DFT results

Ta2Nb2As5P3 [Cm], neutral As-on-Ta antisite (next to 4 As, 1 Nb, 4 P and 2 Ta), 36-atom cell by r2SCAN meta-GGA => mean radial displacement of the defect's first coordination shell (positive outward) 0.097 Å, largest displacement of a host atom 0.204 Å
HfTiTaPd [P4mm, no. 99], (1 1 0) surface plane, 9.1 Å film by HISS => calculated electronic band gap 0.0 eV
W [Pm-3n], La substituting for W (14-fold site), 1 in 32 by HSEsol => density of states within about 0.4 eV of the Fermi energy 0.384 states/eV per atom
HfSiC₂ [P-4m2, no. 115], neutral lithium interstitial defect, 32-atom cell by r2SCAN meta-GGA => largest displacement of a host atom 0.126 Å